Task: estimate the PBEsol result for hexagonal Cs1 O9 W3 [P6/mmm, No. 191] (under 7.5 GPa).
Answer: electronic density of states near the Fermi level (within about 0.4 eV) 0.115 states/eV per atom

Q: What does PBE+U give for hexagonal perovskite Ba3Cr2WO9?
A: The formation energy is -2.8 eV/atom.

Task: estimate the SCAN result for TiSi2-type TiGe2.
Answer: electronic density of states near the Fermi level (within about 0.2 eV) 0.340 states/eV per atom

Q: What does PBE+U give for orthorhombic Gd2 Rh3 Si5 [Ibam, No. 72]?
A: The atomic volume is 17 Å^3/atom.

Task: estimate the WC result for Pt3Fe [C2/m].
Answer: electronic density of states near the Fermi level (within about 0.2 eV) 1.067 states/eV per atom, average band velocity magnitude at E_F 3.497 10⁵ m/s, spin polarization ratio near the Fermi energy -21.36 % and maximum local spin moment 3.036 Bohr magnetons
Experiment gives Pt3Fe (Pm-3m) an ordered moment of 3.3 μB (for Fe).

Q: What does WC give for rutile NbO2 (under 4 GPa)?
A: The electronic density of states near the Fermi level (within about 0.2 eV) is 0.497 states/eV per atom.

Task: estimate the PBEsol result for Pb2HfNbO6 [P4/mmm] (-1.2% biaxial strain in the (110) plane).
Answer: atomic volume 13 Å^3/atom

Task: estimate the HSE06@PBE result for monoclinic O4 Ta1 Y1 [C2/m, No. 12] (-3% axial strain in the [100] direction).
Answer: theoretical bandgap 5.5 eV
Experiment gives unstrained O4 Ta1 Y1 (phase not stated) an optical gap of 5.0 eV (luminescence excitation spectrum).